DFT (PBEsol) predicts that tetragonal Nb₂ZrBa₃O₉ (P4/mmm, tetragonal) has a formation energy from the elements of -3.11 eV atom⁻¹.